Nb6SI9 [P-1] by r²SCAN+rVV10 → hull distance 0.0 meV/atom, energy of cohesion 4.24 eV/atom, crystal density 5.70 g cm⁻³, formation energy E_f calculated with spin–orbit coupling (SOC) -0.682 eV/atom
SrCaCu2O4 [I4/mmm] by r²SCAN+U → hull distance 29 meV/atom, crystal density 5.30 g cm⁻³